SrZn2As2 (space group No. 164), electron transport / r2SCAN with spin–orbit coupling (remark: The undoped crystal's own electrons and holes change the coefficient by 10 μV/K or more up to 10¹⁸ per cm³ at 900 K, and the second set's often at heavier doping and lower temperature too. Those values hang on the gap, and on giving electrons and holes the same relaxation time. r2SCAN usually makes a gap too narrow. HSE06 gives these bands a gap of 1.05 eV) / highest power factor over relaxation time (with a coefficient of at least 100 microvolt per K, 300 K): 7.4 ×10¹⁰ W/(m K² s) / highest power factor over relaxation time (with a coefficient of at least 100 microvolt per K, 600 K): 16 ×10¹⁰ W/(m K² s) / highest power factor over relaxation time (with a coefficient of at least 100 microvolt per K, 900 K): 61 ×10¹⁰ W/(m K² s)